Computed values

Crystal  System  Functional  Remark  Electronic reaction energy [eV]  Reaction free energy with each gas at 1 bar (200 °C) [eV]  Reaction free energy with each gas at 1 bar (300 °C) [eV]  Reaction free energy with each gas at 1 bar (400 °C) [eV]
reaction RuO4(g) + 1/3 (CH3)3CNH2(g) → Ru(s) + 4/3 CO2(g) + 1/3 NH3(g) + 4/3 H2O(g)  -  optB88-vdW//rev-vdW-DF2  this method missed its lab check, putting depositions too far uphill  -4.46  -5.63  -5.88  -6.12
reaction Mo((CH3)3CN)2(N(CH3)2)2(g) + 5 chd(g) → Mo(s) + 5 cyclo[CH2CH2CH2CH2CHCH](g) + 2 CH3C(CH2)CH3(g) + 4 HCN(g)  chd: 1,3-cyclohexadiene  rev-vdW-DF2  this method missed its lab check, putting depositions too far uphill  2.30  -1.54  -2.27  -3.00
reaction Rh(acac)(CO)2(g) + 3 NH3(g) → Rh(s) + 3 HCN(g) + 4 CO(g) + 13/2 H2(g)  acac: acetylacetonate  optB88-vdW//rev-vdW-DF2  this method missed its lab check, putting depositions too far uphill  10.47  2.54  1.24  -0.06